{"formula": "ordered Nb2In0.5Ga0.5B", "sg": "P-6m2", "xc": "rev-vdW-DF2", "average DOS within approximately ±0.4 eV of the Fermi level [states/eV per atom]": 0.340}
{"formula": "Na2TlAs", "sg": "P21/m", "case": "(010) face, 4.5 Å film", "xc": "HISS+SOC", "electron affinity (EA) [eV]": 1.93}
{"formula": "YGe", "sg": "I41/amd", "case": "(001) face, 16.0 Å film", "xc": "r2SCAN meta-GGA", "work function [eV]": 2.58}
{"formula": "ordered Na0.25Li0.75CN", "sg": "Pm", "xc": "r2SCAN meta-GGA", "remark": "doubtful: the cell isn't fully relaxed", "conduction-band effective mass [mₑ]": 1.55}